First-principles data

compound; symmetry; system; theory; result
ordered HfSe0.5Te1.5; P3m1, No. 156; on the lattice of Mo2SeTe3; r²SCAN+rVV10; density of states within about 0.2 eV of the Fermi level 0.757 states/eV per atom
AlNb2C MAX phase; -; +2% biaxial strain in the (11-20) plane, other dimensions held; DFT (PBE); density of states within about 0.2 eV of the Fermi level 0.417 states/eV per atom
NbBiBa2O6; P4/mmm, No. 123; -; DFT (PBE); density of states within about 0.2 eV of the Fermi level 0.114 states/eV per atom
In2NSb; R3m, No. 160; -; DFT (PBEsol); "density of states within about 0.2 eV of the Fermi level 0.367 states/eV per atom; mean Fermi velocity 5.263 10⁵ m/s"